| Compound | Case | Functional | Ground-state Bader charge of W [e] | Bader charge on W in the core-hole state, including the charge of the hole [e] | Initial-state W 4f7/2 CLS range over like atoms (max − min) [eV] |
|---|---|---|---|---|---|
| adsorbate-free W(110) | surface W atom (bonded to 10 W, and to O of the adsorbate; 0.1 Å above the adsorbate-free surface's top heavy atom; one of 2 alike) beside intact adsorbed acetylacetone (enol), θ = 0.88 nm⁻² | r²SCAN on r²SCAN+rVV10 geometries | 0.28 | -0.29 | 0.11 |